Formula & Space group & Case & Theory & Remark & γ$_{surf}$ [J m⁻²] \\
\hline
RbMoPO5Cl & P4/nmm & (100) surface, 9.7 Å film & r2SCAN & - & 0.5 \\
tetragonal Y$_5$PtTe$_4$ & I4/mmm & (110)-oriented surface, 8.9 Å thick layer & HSE06 & doubtful: it includes the strain energy of another functional's geometry & 0.5 \\
orthorhombic Ag$_2$CdSiS$_2$Se$_2$ & Fmm2 & (110)-oriented surface, 11.3 Å thick layer & HSE06 & - & 0.5 \\
monoclinic Co$_2$V$_2$O$_7$ & C2/m & (010)-oriented surface, 8.5 Å thick layer & r2SCAN & doubtful: the cell isn't fully relaxed & 0.6 \\
orthorhombic Cd$_3$Zn$_2$Se$_2$Te$_3$ & Imm2 & (100)-oriented surface, 4.3 Å thick layer & PBEsol+D3(BJ) & doubtful: it includes the strain energy of another functional's geometry & 0.4 \\
orthorhombic ScPtAl & Pnma & (001)-oriented surface, 3.8 Å thick layer & PBEsol & - & 1.6 \\
tetragonal TaRu$_2$In & P4/mmm & (110)-oriented surface, 6.7 Å thick layer & r²SCAN+rVV10 & - & 2.5 \\
BaAl2Ti2O8 & P-3 & (10-11) surface, 4.1 Å film & r²SCAN+D3(BJ) & - & 1.0 \\